Simulation summary

amorphous In-Ga-Zn-O (In:Ga:Zn = 3:2:1), Ga atom (bonded to 5 O; 3.15 Å from the defect) at interstitial H (charge +1; as a hydroxyl; nearest metals Ga at 2.4 Å, In at 2.6 Å, Ga at 2.7 Å, Ga at 3.1 Å and Ga at 3.2 Å) / r2SCAN (remark: such values missed their lab check; a learned potential made the glass; includes a lasting rearrangement of the glass; the sign means little, as η is near 1) / C_Q(⁷¹Ga): -4.9 MHz / quadrupole asymmetry parameter η: 0.97
indium gallium oxide (amorphous, 1 In per 1 Ga), O atom (bonded to 2 In and 2 Ga; 3.01 Å from the defect) at an O vacancy (charge +2; the missing O was bonded to 2 In and 1 Ga; nearest metals In at 1.9 Å, In at 2.3 Å, Ga at 2.6 Å, Ga at 3.1 Å and In at 3.2 Å) / r2SCAN (remark: not checked against measurements; a learned potential made the glass; without the cell's charged background, about 0.2 eV higher per unit of positive charge; with the core hole its sign may differ) / ΔE$_{B}$(O 1s, initial state) with respect to the pristine-film O average: 0.06 eV / initial-state chemical shift of the O 1s XPS binding energy from the same atom's defect-free value: 0.15 eV
ZnF$_{2}$(110) facet, reaction Zn* + 2 F* + Hacnac(g) → Zn vacancy + ZnF(acnac)(g) + HF(g) (acnac = 4-iminopent-2-en-2-olate) at a top Zn atom (originally bonded to 5 F), 1.65 nm² cell / ωB97M-V//r²SCAN+rVV10 (remark: r2SCAN+rVV10 missed its lab check on which materials etch) / energy of the overall reaction per atom removed: 3.25 eV
otherwise H-covered Si(110), band of the symmetric Ge-H stretch of GeH3 bonded to Si (mixed with the symmetric Ge-H stretch of GeH3 bonded to Ge; one mode per cell) at the reacting site after the step Ge2H6(g) → GeH3* + GeH3* (at two bonded surface atoms (bare Si and bare Ge)), 1.3 nm² cell / r²SCAN+rVV10 (remark: the product may have lower forms) / wave number (harmonic): 2109 cm^-1 / ν$_{anh}$ (Morse estimate): 2031 cm^-1 / ω$_{harm}$ (D in place of H): 1497 cm^-1
amorphous Al$_{2}$O$_{3}$ capped with amorphous ZrO$_{2}$, O atom (bonded to 3 Zr at 2.02 to 2.28 Å; 4.1 Å from the defect's centre; 5.0 Å into the amorphous ZrO2 from the other interface) at interstitial H (charge -1; 5.2 Å into the amorphous ZrO2 from the interface) in a stack / PBEsol ΔSCF on HSE06 geometries (remark: atoms' shifts narrowly missed their lab check; one small model of the interface; includes a wider rearrangement of the stack) / XPS binding-energy shift of O 1s from the same atom's defect-free value: -0.30 eV / O 1s chemical shift due to initial-state effects, relative to the same atom in the defect-free system: -0.23 eV / final-state relaxation contribution to the O 1s BE shift vs. the same atom with no defect: -0.07 eV
the aqueous equilibrium [Ru(C2H7NO)2(H2O)2]³⁺ ⇌ [Ru(C2H6NO)(C2H7NO)(H2O)2]²⁺ + H⁺, ligand, in any protonation state: ethanolamine / ωB97M-V/C-PCM//B3LYP-D4 with no outer waters and a literature proton hydration energy (remark: the same calculation in ωB97M-V/SMD missed its lab check) / acidity constant pK_a at 25 °C: -11.1
pristine Pt(111), Hf atom (bonded to 4 N, and to 2 Pt of the surface) of intact adsorbed Hf(NMe2)4, coverage 0.94 per nm² / r²SCAN+rVV10 / minimum Hf–N bond length: 2.04 Å / largest bonded Hf–N distance: 2.35 Å / Hf–Pt bond length to the surface: 2.80 Å / vertical offset Δz from the highest non-H atom of the pre-adsorption surface: 2.5 Å
β-Ga2O3 (C2/m), Ca on Ga's site next to interstitial H, charge 0, on the Ga site with 6 O at 1.94 to 2.07 Å, atom: Ca with 6 O at 2.15 to 2.32 Å, part of the defect / PBEsol ΔSCF on r²SCAN geometries (remark: such values missed their lab check, which had only other elements) / Ca 2p core-level shift with respect to Ca_Ga in the -1 charge state: 0.76 eV